First-principles data

| crystal | space group | system | functional | remark | result |
|---|---|---|---|---|---|
| argutite (germanium(IV) oxide) | - | gold interstitial (Au_i) | G0W0@r2SCAN + r2SCAN relaxation energies | a lower state may be missing; spin-orbit coupling matters here, and is left out; less sure for a partly filled d or f shell; the host's gap may be too narrow; not converged with the cell's size; not checked against measurements | (2+/+) defect level above the top of the valence band 1.96 eV |
| zinc blende SiGe | - | silver substituting for silicon (AgSi), ordered-alloy cell, N↑ − N↓ equivalent to 1 μB with defect charge 0 and 2 μB with defect charge -1 | HISS | the spin is unsure; this method missed its lab check | (0/-) defect level above the top of the valence band 0.64 eV; (0/-) defect level below the bottom of the conduction band 0.71 eV |
| rhombohedral LaAlO3 | R-3c | N on O's site, net spin 1 μB at charge 0 and 0 μB at charge -1 | DD-r2SCAN | - | (0/-) defect level above the top of the valence band 2.52 eV; (0/-) defect level below the bottom of the conduction band 3.72 eV |
| W-site Nb next to a S-site C in an unsupported 2H-WS2 monolayer | - | - | rev-vdW-DF2 | such values missed their lab check | (-/2-) defect level above the top of the valence band 2.30 eV; (-/2-) defect level below the bottom of the conduction band -0.44 eV; (-1/-2) charge transition level relative to the vacuum level -3.63 eV |
| Pt interstitial in a-HfO2 | - | energetically preferred site of each cell, arithmetic mean over cells | r2SCAN+rVV10 on r2SCAN geometries | not checked against measurements; a learned potential made the glass | (4+/2+) defect level above the top of the valence band 0.69 eV; (2+/0) defect level above the top of the valence band 1.87 eV; (0/-) defect level above the top of the valence band 3.69 eV |
| InAl3P4 | P-43m | Mg on In's site, an ordered alloy | HSE06 + a hydrogenic model with r2SCAN's band mass | the host's gap may be too narrow; not checked against measurements | (0/-) defect level above the top of the valence band 0.14 eV; (0/-) defect level below the bottom of the conduction band 2.26 eV |
| Al7BN8 | Cm | tungsten interstitial (W_i), ordered phase of the alloy | HSE06 | a lower state may be missing; spin-orbit coupling matters here, and is left out; less sure for a partly filled d or f shell; a charge may not be stable; the carriers may be the host's own; the host's gap may be too narrow; this method missed its lab check | (-/2-) defect level above the top of the valence band 4.61 eV; (-/2-) defect level below the bottom of the conduction band 0.43 eV; (2-/3-) defect level above the top of the valence band 5.03 eV; (2-/3-) defect level below the bottom of the conduction band 0.01 eV |
| c-elemental silicon | - | aluminum substitutional neighboring a tin substitutional (AlSi–SnSi), spin magnetic moments of 1 and 0 μB in charge states 0 and -1, respectively | HISS | the pair isn't bound at some charges; this method missed its lab check | (0/-) defect level above the top of the valence band 0.31 eV; (0/-) defect level below the bottom of the conduction band 1.11 eV |
| ZnMgSe2 | P-4m2 | rhodium substituting for magnesium (RhMg), ordered phase of the alloy | r2SCAN+rVV10 with HSE06 band edges | less sure for a partly filled d or f shell; the host's gap may be too narrow | (+/0) defect level above the top of the valence band 0.80 eV; (+/0) defect level below the bottom of the conduction band 2.15 eV; (0/-) defect level above the top of the valence band 2.33 eV; (0/-) defect level below the bottom of the conduction band 0.61 eV |
| free-standing 2H-MoTe2 monolayer with Ru at the Te site | - | - | dielectric-dependent range-separated hybrid r2SCAN | such values missed their lab check | (+/0) defect level above the top of the valence band 0.32 eV; (+/0) defect level below the bottom of the conduction band 1.59 eV; (+1/0) charge transition level relative to the vacuum level -5.08 eV; (0/-) defect level above the top of the valence band 1.17 eV; (0/-) defect level below the bottom of the conduction band 0.73 eV; (0/-1) charge transition level relative to the vacuum level -4.23 eV |
| CdMg3Te4 | P-43m | antimony substituting for tellurium (SbTe), ordered phase of the alloy | r2SCAN+rVV10 with HSE06 band edges | spin-orbit coupling matters here, and is left out; the host's gap may be too narrow; this method missed its lab check | (0/-) defect level above the top of the valence band 0.99 eV; (0/-) defect level below the bottom of the conduction band 1.76 eV |
| 4H-carborundum | P6_3mc | aluminum substituting for silicon neighboring a vacant carbon site (AlSi–VC), most stable configuration of each charge state | DD-r2SCAN | its two charges lie on unlike sites or axes; not checked against measurements | (+/0) defect level above the top of the valence band 2.11 eV; ∂(ε(+1/0) − E_VBM)/∂P -3 meV/GPa; pressure coefficient of E_C − ε(+1/0) 6 meV/GPa |
| hexagonal La2O3 | P-3m1 | interstitial O, net spin 0 μB at charge 0 and 1 μB at charge -1, in a metastable form at charge 0 | r²SCAN | one charge is never the lowest (negative U); this method missed its lab check | (0/-) defect level above the top of the valence band 1.24 eV; (0/-) defect level below the bottom of the conduction band 2.98 eV |
| zinc blende boron nitride | - | Cu on the B site, net spin moment: 3 μB for charge +1, 2 μB for charge 0 | DD-r2SCAN | - | (+/0) defect level above the top of the valence band 1.03 eV; (+/0) defect level below the bottom of the conduction band 5.65 eV |
| an adatom of Ni on the S face on free-standing monolayer WSSe (Janus 2H) | - | - | rev-vdW-DF2 | such values missed their lab check | (+/0) defect level above the top of the valence band -0.21 eV; (+/0) defect level below the bottom of the conduction band 1.96 eV; (+1/0) charge transition level relative to the vacuum level -5.85 eV |
| monoclinic hafnium(IV) oxide | P2_1/c | strontium substituting for hafnium neighboring the hydrogen interstitial (Sr_Hf–H_i), most stable configuration of each charge state | DD-r2SCAN | the pair may not be bound; not checked against measurements | (-/3-) defect level above the top of the valence band 4.95 eV; ∂(ε(-1/-3) − E_VBM)/∂P 17 meV/GPa; pressure coefficient of E_C − ε(-1/-3) -9 meV/GPa |
| hafnium(IV) silicate (HfSiO4) | I4_1/amd | silicon antisite on the hafnium site neighboring a vacant oxygen site (SiHf–VO), most stable configuration of each charge state | r²SCAN | not checked against measurements | (0/-) defect level above the top of the valence band 3.94 eV; ∂(ε(0/-1) − E_VBM)/∂P 48 meV/GPa; pressure coefficient of E_C − ε(0/-1) -23 meV/GPa |
| w-aluminium nitride | - | oxygen interstitial (O_i), spin magnetic moments of 0 and 1 μB in charge states 0 and -1, respectively | HSE06 | one charge is never the lowest (negative U) | (0/-) defect level above the top of the valence band 3.95 eV; (0/-) defect level below the bottom of the conduction band 1.65 eV |
| rhombohedral barium metatitanate | R3m | niobium substituting for titanium (NbTi) | HSE06 | less sure for a partly filled d or f shell; the host's gap is unsure; this method missed its lab check | (+/0) defect level above the top of the valence band 3.45 eV; (+/0) defect level below the bottom of the conduction band 0.71 eV |
| Ga7AlAs8 | F-43m | Ba on Ga's site, an ordered alloy, on the 24g site with 4 As neighbours at a mean 2.46 Å | DD-RSH-CAM | spin-orbit coupling matters here, and is left out; this method missed its lab check | (0/-) defect level above the top of the valence band 0.76 eV; (0/-) defect level below the bottom of the conduction band 0.95 eV |
| Al7ScN8 | Cm | palladium interstitial (Pd_i), ordered phase of the alloy | HSE06 | a lower state may be missing; not converged with the cell's size; less sure for a partly filled d or f shell; the host's gap may be too narrow; this method missed its lab check | (+/0) defect level above the top of the valence band 1.73 eV; (+/0) defect level below the bottom of the conduction band 3.62 eV |
| zinc blende indium monophosphide | - | arsenic substituting for indium (AsIn), spin magnetic moments of 1 and 0 μB in charge states +1 and 0, respectively | DD-r2SCAN | - | (+/0) defect level above the top of the valence band 0.92 eV; (+/0) defect level below the bottom of the conduction band 0.56 eV |
| β-gallium sesquioxide | - | bromine substituting for oxygen (BrO), O site, CN = 3 (Ga), d_avg = 1.91 Å, M = 0 μB (q = +3), 1 μB (q = +2) | HSE06 | one charge is never the lowest (negative U) | (3+/2+) defect level above the top of the valence band 0.59 eV; (3+/2+) defect level below the bottom of the conduction band 3.62 eV |
| α-AlF3 | R-3c | interstitial O | r2SCAN with HSE06 band edges | a lower state may be missing; the guest may have taken a host atom's site; the host's gap may be too narrow | (-/2-) defect level above the top of the valence band 6.58 eV; (-/2-) defect level below the bottom of the conduction band 3.93 eV |
| α-Al2O3 | R-3c | Ge on Al's site next to a vacancy of O, net spin 1 μB at charge 0 and 0 μB at charge -1 | HISS | this method missed its lab check | (0/-) defect level above the top of the valence band 6.77 eV; (0/-) defect level below the bottom of the conduction band 2.68 eV |
| cubic Sc2O3 | Ia-3 | interstitial Ni | r2SCAN with HSE06 band edges | a lower state may be missing; less sure for a partly filled d or f shell; the host's gap may be too narrow | (2+/+) defect level above the top of the valence band 3.12 eV; (2+/+) defect level below the bottom of the conduction band 2.58 eV; (+/0) defect level above the top of the valence band 3.60 eV; (+/0) defect level below the bottom of the conduction band 2.09 eV |
| silicon carbodiimide nitride (Si2CN4) | Aea2 | copper substituting for silicon (CuSi) | DD-RSH-CAM | less sure for a partly filled d or f shell; this method missed its lab check | (2+/+) defect level above the top of the valence band 1.68 eV; (2+/+) defect level below the bottom of the conduction band 5.78 eV; (+/-) defect level above the top of the valence band 2.04 eV; (+/-) defect level below the bottom of the conduction band 5.42 eV; (-/2-) defect level above the top of the valence band 2.71 eV; (-/2-) defect level below the bottom of the conduction band 4.75 eV |
| orthorhombic tritantalum pentanitride | - | iridium substituting for tantalum (IrTa), 8f Wyckoff site, 6 N neighbours, mean distance 2.09 Å | r2SCAN with HSE06 band edges | spin-orbit coupling matters here, and is left out; less sure for a partly filled d or f shell | (3+/+) defect level above the top of the valence band 0.77 eV; (3+/+) defect level below the bottom of the conduction band 1.50 eV; (-/2-) defect level above the top of the valence band 1.55 eV; (-/2-) defect level below the bottom of the conduction band 0.72 eV |
| zinc blende cadmium(II) telluride | - | hydrogen interstitial (H_i), spin magnetic moments of 1 and 0 μB in charge states 0 and -1, respectively | HISS | one charge is never the lowest (negative U); this method missed its lab check | (0/-) defect level above the top of the valence band 1.03 eV; (0/-) defect level below the bottom of the conduction band 0.81 eV |
| Zn7MgSe8 | F-43m | aluminum substituting for zinc (AlZn), ordered alloy, 24g, Se×4 at 2.46 Å on average | r2SCAN with HSE06 band edges + a hydrogenic model with r2SCAN's band mass | the host's gap may be too narrow; this method missed its lab check | (+/0) defect level above the top of the valence band 2.47 eV; (+/0) defect level below the bottom of the conduction band 0.02 eV |
| rhombohedral lithium metaniobate | R3c | bromine substituting for oxygen (BrO) | r2SCAN with HSE06 band edges | an unsure finite-size correction; the host's gap is unsure; this method missed its lab check | (7+/5+) defect level above the top of the valence band 1.09 eV; (7+/5+) defect level below the bottom of the conduction band 3.94 eV; (5+/+) defect level above the top of the valence band 1.65 eV; (5+/+) defect level below the bottom of the conduction band 3.39 eV |
| AlGaSb2 | P-4m2 | molybdenum interstitial (Mo_i), ordered phase of the alloy | r2SCAN+rVV10 with HSE06 band edges | a lower state may be missing; spin-orbit coupling matters here, and is left out; less sure for a partly filled d or f shell; a charge may not be stable | (2+/+) defect level above the top of the valence band 0.10 eV; (2+/+) defect level below the bottom of the conduction band 0.99 eV |